First-principles data

Sm2SiO4Te [P4/nbm] | DFT (PBE) (remark: 4f moments left out) | magnetic moment per atom 0.00 μB per atom
YCoB2 [Pnma], without spin polarization | DFT (r2SCAN) | compression modulus 170 GPa
LiLuS2 [P-3m1] | DD-r2SCANH with spin-orbit coupling | calculated Eg 3.36 eV
WMnB [Pnma] | DFT (r2SCAN) | self-consistent r2SCAN anisotropy field 6.1 T | magnetic hardness parameter κ (self-consistent r2SCAN) 2.09 | upper bound on (BH)_max from self-consistent r2SCAN 97 kJ/m³ | magnetization μ_0M (r2SCAN) 0.70 T
Cs6CaP2Te [R-3m] | DFT (PBE) | E_f -0.50 eV per atom
Li2GdBiI6 [P21/m] | r2SCAN+D4 | mean atomic volume 37.0 Å³/atom
Zr3Si2B4 [Immm] | DFT (PBE) | shear modulus μ 130 GPa | modulus of elasticity 313 GPa
SnVF8 [Imm2] | r2SCAN+rVV10 | calculated Eg 1.19 eV